Calculated properties

We ran optB88-vdW//r2SCAN+rVV10 on the reaction Hf(NMe2)4 → HfC8H24N4(H)* (in which the surface's O-H bond parts, with what it took from the surface in brackets; Hf(NMe2)4 = tetrakis(dimethylamido)hafnium) at a full inhibitor layer of imidazole (bound by imidazole + OH* → C3H3N2* + H2O; 3.3 per nm²) on a-HfO2 with a surface OH coverage of 6.7 per nm² (A = 1.19 nm² per cell) (remark: not checked against measurements; one patch of a glass that a learned potential made) and found that its energy of the adsorbed products relative to the separated reactants is -2.22 eV.
We ran r2SCAN+rVV10 on the reaction Cu(dmap)2 → C10H23CuN2O2* + H* (by C-H scission, with the H going to the surface's N; Cu(dmap)2 = bis(1-dimethylamino-2-propoxo)copper) on clean TiN(100) (A = 1.78 nm² per cell) (remark: not checked against measurements) and found that its energy of the adsorbed products relative to the separated reactants is -3.10 eV.